First-principles data

r2SCAN ΔSCF on r2SCAN+rVV10 geometries gives a Ga atom (in C2H6Ga; bonded to 2 C, and to 3 Pt of the surface) of the adsorbed product of the step GaMe3 → GaMe2* + Me* on adsorbate-free Pt(111) (surface concentration Γ = 0.94 nm⁻²) (remark: not checked against measurements; the program warned about the relaxation's electronic state; the product may have lower forms) a work-function-corrected Ga 2p3/2 core-level shift relative to Ga bonded to 3 C in gaseous GaMe3 (adsorbate-free surface Φ added) of -1.53 eV, an initial-state part of the Ga 2p3/2 shift (relative to Ga bonded to 3 C in gaseous GaMe3, after adding the adsorbate-free surface's work function) of 1.38 eV and a final-state (screening) part of the Ga 2p3/2 shift (relative to Ga bonded to 3 C in gaseous GaMe3, after adding the adsorbate-free surface's work function) of -2.91 eV. HSE06 ΔSCF on r2SCAN+rVV10 geometries predicts that a surface Ga atom (bonded to 3 O, and to O of the adsorbate; 0.1 Å below the adsorbate-free surface's top heavy atom; Ga-O 1.81 to 1.87 Å, Ga-adsorbate O 1.89 Å) beside reacted HCOOH (split into CHO2 (on Ga) and H (on O)) on bare (010)-oriented β-Ga2O3 surface (surface concentration Γ = 0.73 nm⁻²) (remark: its lab check passed, but had no case like this; the surface is metastable, as it has a lower form; other products may be lower) has a binding energy offset of the gallium 2p3/2 photoemission peak from the substrate's own peak of 0.84 eV. PBEsol ΔSCF on r2SCAN+rVV10 geometries gives a surface Ga atom (bonded to 3 N, and to Cl of the adsorbate; 0.1 Å below the adsorbate-free surface's top heavy atom; Ga-N 1.82 to 1.94 Å, Ga-adsorbate Cl 2.31 Å; one of 2 alike) beside intact adsorbed Si2Cl6 on bare GaN(10-10) surface (surface concentration Γ = 1.01 nm⁻²) (remark: its lab check passed, but had no case like this; partly dissociated, with a bond stretched by over 18%; at best metastable, as a reacted form is lower) a binding energy offset of the gallium 2p3/2 photoemission peak from the substrate's own peak of 0.23 eV. r2SCAN ΔSCF on r2SCAN+rVV10 geometries predicts that a surface Ga atom (bonded to 3 O, and to N of the adsorbate; 0.9 Å below the adsorbate-free surface's top heavy atom) beside the adsorbed product of the step O-H* + O-W(NtBu)2(NMe2)* → (O)2W(NtBu)2* + HNMe2 (earlier: W(NtBu)2(NMe2)2 binds at O-H and loses NMe2 as HNMe2) on a-InGaZnO4 functionalized with OH at 6.9 groups/nm² (surface concentration Γ = 0.86 nm⁻²) (remark: its lab check passed, but had no case like this; one small patch, and a learned potential made the glass; the surface is metastable, as it has a lower form; the product may have lower forms) has a binding energy offset of the gallium 2p3/2 photoemission peak from the substrate's own peak of 0.46 eV, a Ga 2p3/2 BE shift from the substrate line (initial-state part only) of 0.47 eV and a relaxation contribution to the Ga 2p3/2 chemical shift with respect to the substrate peak of -0.01 eV. r2SCAN ΔSCF on r2SCAN+rVV10 geometries predicts that a Ga atom (in CH5GaN; bonded to N and C, and to 2 O of the surface) of the adsorbed product of the step O-GaMe2* + NH3 → O-GaMe(NH2)* + CH4 (earlier: GaMe3 binds at O-H and loses Me as CH4) on α-cristobalite SiO2(101) with 4.9 single silanols per nm² (coverage 0.61 per nm²) (remark: not checked against measurements; the product may have lower forms) has a XPS shift ΔE_B of Ga 2p3/2 relative to Ga with 3 C neighbours in trimethylgallium vapour of 0.52 eV, a Ga 2p3/2 ΔE_i, initial-state part, relative to Ga bonded to 3 C in gaseous TMGa of 0.91 eV and a ΔBE_FS of Ga 2p3/2 relative to Ga bonded to 3 C in gaseous TMGa of -0.39 eV. PBEsol ΔSCF on r2SCAN+rVV10 geometries gives a Ga atom (in C2H6Ga; bonded to 2 C, and to 2 O of the surface) of the adsorbed product of the step O-H* + GaMe3 → O-GaMe2* + CH4 on Ge(100)-2×1 surface saturated with H–Ge–Ge–OH dimers, all oriented the same way within a row (surface concentration Γ = 0.78 nm⁻²) (remark: not checked against measurements; the product may have lower forms) a XPS shift ΔE_B of Ga 2p3/2 relative to Ga with 3 C neighbours in trimethylgallium vapour of -1.65 eV. HSE06 ΔSCF on r2SCAN+rVV10 geometries gives a Ga atom (in GaHO; bonded to O, and to 3 O of the surface) of the adsorbed product of the step O-H* + O-Ga(OH)2* → (O)2Ga(OH)* + H2O (earlier: GaMe3 binds at O-H and loses Me as CH4, then H2O replaces the grafted group's Me with OH, releasing CH4 (twice)) on hydroxylated monoclinic HfO2(-111) surface (2.3 terminal OH/nm², 2.3 bridging OH/nm²) (surface concentration Γ = 0.76 nm⁻²) (remark: not checked against measurements; the product may have lower forms) a XPS shift ΔE_B of Ga 2p3/2 relative to Ga with 3 C neighbours in trimethylgallium vapour of -0.09 eV. HSE06 ΔSCF on r2SCAN+rVV10 geometries predicts that a surface Ga atom (bonded to 3 As, and to F of the adsorbate; 0.3 Å below the adsorbate-free surface's top heavy atom) beside the adsorbed product of the step WF6 → WF5* + F* on bare GaAs(110) surface (surface concentration Γ = 0.74 nm⁻²) (remark: its lab check passed, but had no case like this; the product may have lower forms; less sure, as electrons probably drifted into a level that the hole pulls down) has a binding energy offset of the gallium 2p3/2 photoemission peak from the substrate's own peak of 0.03 eV. HSE06 ΔSCF on r2SCAN+rVV10 geometries predicts that a surface Ga atom (bonded to 3 As, and to S of the adsorbate; 0.6 Å below the adsorbate-free surface's top heavy atom) beside intact adsorbed H2S on bare In0.5Ga0.5As(110) surface (surface concentration Γ = 0.69 nm⁻²) (remark: its lab check passed, but had no case like this; the alloy is an ordered stand-in) has a binding energy offset of the gallium 2p3/2 photoemission peak from the substrate's own peak of 0.10 eV. HSE06 ΔSCF on r2SCAN+rVV10 geometries predicts that a Ga atom (in CH3Ga; bonded to C, and to 3 O of the surface) of the adsorbed product of the step O-H* + O-GaMe2* → (O)2GaMe* + CH4 (earlier: GaMe3 binds at O-H and loses Me as CH4) on hydroxylated α-Al2O3(0001) slab carrying 15.3 bridging OH groups per square nanometer of surface (surface concentration Γ = 0.73 nm⁻²) (remark: not checked against measurements; the product may have lower forms) has a XPS shift ΔE_B of Ga 2p3/2 relative to Ga with 3 C neighbours in trimethylgallium vapour of -1.91 eV.